DFT results

When an I interstitial in iridium monosilicide (IrSi) (Pnma) (I kicks out one Si and occupies its site, HI and H₂ partial pressures of 1 bar each, neglecting compound formation) is calculated with RPBE on rescaled r2SCAN geometries (remark: not checked against measurements; the lowest interstitial has a host atom off its site, which may take a high barrier to reach; the small cell strains the interstitial, raising its energy), the common logarithm of the equilibrium I-to-host atom ratio in solid solution at 100 °C is -86.2, the common logarithm of the equilibrium I-to-host atom ratio in solid solution at 400 °C is -50.1 and the common logarithm of the equilibrium I-to-host atom ratio in solid solution at 800 °C is -33.2.
When polar orthorhombic (Pca21) ZrO2 with Ba on 3.12% of the cation sites and Mo on 3.12% of the cation sites (stress-free, one quasi-random Zr30BaMoO64 cell, uniform polarization reversal with oxygen crossing the cation planes, through Pbcm) is calculated with DFT (PBEsol) (remark: not checked against measurements), the ΔEsw (switching barrier) is 118.5 meV per formula unit, the energy offset of the reversed-polarization state from the starting state, without dopant migration is 0.9 meV per formula unit and the Ps along c (ΔP/2) is 67.3 μC/cm2.
We ran PBEsol on r2SCAN geometries on Be migration by the vacancy mechanism in TiC (Fm-3m) (on C's site, paired with a vacancy of C) (remark: not checked against measurements; activation energies built on it missed their lab check) and found that its migration energy for three-dimensional diffusion is 2.14 eV and its highest saddle-point energy for solute jumps, relative to the most stable solute–vacancy pair is 1.00 eV.
When one In atom on free-standing pristine monolayer 1H-MoS2, at 4% biaxial tension (where it lands) is calculated with r2SCAN+rVV10 (remark: the spin state depends on the k-mesh), the local magnetic moment on the In atom from Hirshfeld partitioning is 0.00 μB and the spin moment of the whole cell (N↑ − N↓) is 1 μB.
When V migration by the interstitial mechanism in alpha-quartz GeO2 (P3121) (path: the lowest for long-range travel along one line, charge +2) is calculated with HSE06 hybrid DFT (remark: a rival form or path lies close; not checked against measurements), the pressure derivative of the migration barrier, dE_m/dP is 2.9 Å^3.
When an O atom (bonded to H and O; donating an H bond to O) of intact adsorbed H2O2 on hydroxylated monoclinic ZrO2(-111), with 4.5 bridging OH per nm² (coverage 0.75 per nm²) is calculated with HSE06 ΔSCF on r2SCAN+rVV10 geometries (remark: its lab check passed, but had no case like this; at best metastable, as a reacted form is lower; a bond of the surface opens; less sure, as electrons probably drifted into a level that the hole pulls down), the O 1s core ionization energy (relative to the vacuum level of the surface with no adsorbate, calibrated using one experimental peak) is 537.97 eV and the O 1s binding energy shift relative to the substrate peak is 3.33 eV.
We ran optB88-vdW//rev-vdW-DF2 on SiH₂Cl₂* → SiHCl₂* + H* on F-precovered, Si-terminated NbSi₂(101̄2) (16.3 F/nm²) (slab area 1.53 × 10⁻¹⁴ cm² per cell) (remark: the same calculation in rev-vdW-DF2 missed its lab check on clean surfaces' barriers; the layer has a lower arrangement that the search missed; the surface itself rearranges; counts from the reactant's rearranged layer; may include a further rebuilding of the surface; no saddle, and the path may rise further) and found that its highest energy on the proposed pathway, relative to the vapour-phase reactant is 0.80 eV.
We ran r2SCAN+rVV10//rev-vdW-DF2 on the reaction Co(CO)₄* → Co(CO)₃* + CO* on the Al/Co termination of CoAl(110) precovered by H at 4.4 per nm² (slab area 0.91 × 10⁻¹⁴ cm² per cell) (remark: the same calculation in rev-vdW-DF2 missed its lab check on clean surfaces' barriers; it may split as it lands; the slab's lower magnetic state isn't used) and found that its activation energy from the adsorbed reactant is 0.03 eV.
We ran PBEsol on r2SCAN geometries on Be migration by the vacancy mechanism in NiAl (Pm-3m) (on Ni's site, paired with a vacancy of Ni) (remark: the same calculation in r2SCAN missed its lab check; an upper bound) and found that its Ea for diffusion at constant cv is 2.41 eV.
When an O atom (bonded to 2 In and 1 Ga; 3.35 Å from the defect) at an O vacancy (charge +2; the missing O was bonded to 1 In and 2 Ga; nearest metals Ga at 1.9 Å, Ga at 2.3 Å, In at 2.5 Å, In at 3.0 Å and Ga at 3.2 Å) in amorphous multicomponent oxide with In, Ga and Zn cations in a mole ratio of 2:3:1 is calculated with LAK on r2SCAN geometries (remark: such values missed their lab check; a learned potential made the glass), the oxygen-17 quadrupolar coupling C_Q is 3.69 MHz.
When the recoil ejection of Zn from the surface of bare wurtzite ZnO(10-10) (kick along the outward normal to the Zn atom, which has 3 Zn-O bonds to the surface and lies 0.34 Å below the highest atom, 1.34 nm² cell at 0 K, one trajectory after a recoil of 9.847 eV) is calculated with r2SCAN molecular dynamics, the force pulling the Zn atom back toward the surface at 9.73 fs is 2.44 eV/Å, the force pulling the Zn atom back toward the surface at 20.5 fs is 3.90 eV/Å, the force pulling the Zn atom back toward the surface at 32.82 fs is 4.24 eV/Å, the force pulling the Zn atom back toward the surface at 45.03 fs is 2.63 eV/Å, the force pulling the Zn atom back toward the surface at 62.19 fs is 2.28 eV/Å and the force pulling the Zn atom back toward the surface at 83.18 fs is 2.03 eV/Å.
We ran B2GP-PLYP-D3(BJ)//ωB97X-D3(BJ) on the gas-phase dissociative electron attachment e⁻ + Hf(NMe2)3(OSiH3) → Hf(NMe2)3⁻ + SiH3O (remark: not checked against measurements) and found that its 0 K thermochemical limit for the reaction is 6.11 eV.